freestanding Ga2O3 membrane with (100) faces and 6 cation layers, taken from the β polymorph (C2/m), indexed with a = 12.2 Å, b = 3.0 Å, c = 5.8 Å, (2×1) slab, each surface with 2 adsorbed H2O per 35 Å² | PBEsol on r²SCAN+rVV10 geometries (remark: not checked against measurements) | energy relative to the bulk β (C2/m) phase and free H2O at 0 K -6.1 meV per cation